Simulation summary

We ran r²SCAN on MoNi12Sn3 (P4/mmm) and found that its stiffness coefficient c11 is 289 GPa, its stiffness coefficient c12 is 152 GPa, its stiffness coefficient c13 is 156 GPa, its stiffness coefficient c33 is 281 GPa, its stiffness coefficient c44 is 106 GPa and its stiffness coefficient c66 is 107 GPa. We ran HSE on ThH₂Se (Pmmn) and found that its theoretical minimum vertical gap between the valence and conduction bands is 2.29 eV, its theoretical band gap with SOC is 1.96 eV and its theoretical Eg^dir (with SOC) is 2.14 eV. When ScNi4Bi (F-43m) is calculated with r²SCAN, the Sc 3d electron count per atom (filled states) is 2.0, the centre of gravity of the occupied Sc 3d states with respect to the Fermi energy is -2.55 eV, the Ni 3d electron count per atom (filled states) is 8.9, the centre of gravity of the occupied Ni 3d states with respect to the Fermi energy is -1.83 eV, the Bi 6s electron count per atom (filled states) is 1.7 and the centre of gravity of the occupied Bi 6s states with respect to the Fermi energy is -11.94 eV. When Cs₄RbF₆ (cesium rubidium fluoride) (R-3c) is calculated with r²SCAN, the local magnetic moment on F is 0.16 Bohr magnetons. We ran r²SCAN on Cu₂FeTi₃S₈ (copper iron titanium sulfide) (R-3m) and found that its S 3p electron count per atom (filled states) is 4.7 and its centre of gravity of the occupied S 3p states with respect to the Fermi energy is -3.92 eV. When C₁₃H₁₃N₃OS (P2₁) is calculated with r2SCAN+rVV10, the average Bader volume per C atom is 9.8 Å³, the average Bader volume per H atom is 5.4 Å³, the average Bader volume per O atom is 17.9 Å³, the average Bader volume per N atom is 12.7 Å³ and the average Bader volume per S atom is 31.7 Å³. We ran r²SCAN on the Sc-Ru-Zn compound Sc₃Ru₂Zn (P-3m1) and found that its stiffness coefficient c11 is 197 GPa, its stiffness coefficient c12 is 94.2 GPa, its stiffness coefficient c13 is 88.6 GPa, its stiffness coefficient c33 is 208 GPa, its stiffness coefficient c44 is 48.6 GPa and its stiffness coefficient c14 is -7.1 GPa. When TaFe4B2 (Cmmm) is calculated with r²SCAN, the N(EF) with SOC is 0.36 per eV per atom and the cohesive energy including spin-orbit coupling is 5.75 eV/atom. We ran r²SCAN on the Co-Zn-Ga compound Co₂ZnGa (P4/mmm) (remark: With all its spins parallel, the crystal lies 30 meV per spin above this order in r2SCAN, which is far less than in the model. So its spins don't follow the model, and none of these values can be relied on) and found that its paramagnetic Curie temperature θp is -804 K. We ran r²SCAN on CaZr₄S₈ (calcium zirconium sulfide) (C2/m) (remark: metallic, and in good metals electrons carry most of the heat) and found that its K/μ is 1.73, its longitudinal wave speed cL is 4.80 km/s, its speed of sound (transverse waves) is 2.74 km/s, its average sound velocity is 3.05 km/s, its ΘD is 313 K and its minimum lattice contribution to the thermal conductivity is 0.68 W m-1 K-1. When Mg5Pd3Zn (P63/mcm) is calculated with r²SCAN, the width of the hyperbolic frequency range is 0.00 eV and the average interband contribution to Im(ε) in the 800–2500 nm range is 41. When InLa₉Ge₃S₂₁ (R3) is calculated with r²SCAN, the theoretical energy gap is 2.35 eV. We ran r²SCAN on the Pd-Pt-Ag-In compound PdPtAgIn (F-43m) and found that its L* (CIELAB colour) is 80, its CIELAB a* is 0.00, its colour coordinate b* is 8 and its CIELAB chroma is 8. We ran HSE on CaCl2 (Pbca) and found that its theoretical minimum vertical gap between the valence and conduction bands is 7.10 eV and its theoretical band gap with SOC is 7.09 eV. In experiments on CaCl2 (Pnnm), the band gap is 10.5 eV (single crystal, XPS and quantum yield). We ran r²SCAN on ScCuAu (I4mm) and found that its compression modulus is 123 GPa. When Nb₉O₂₅P (C2) is calculated with r²SCAN, the Nb 4d electron count per atom (filled states) is 2.5, the barycentre of the filled part of the Nb 4d band referenced to the valence band edge Ev is -3.73 eV, the P 3p electron count per atom (filled states) is 1.0, the barycentre of the filled part of the P 3p band referenced to the valence band edge Ev is -5.31 eV, the O 2p electron count per atom (filled states) is 4.8 and the barycentre of the filled part of the O 2p band referenced to the valence band edge Ev is -2.49 eV.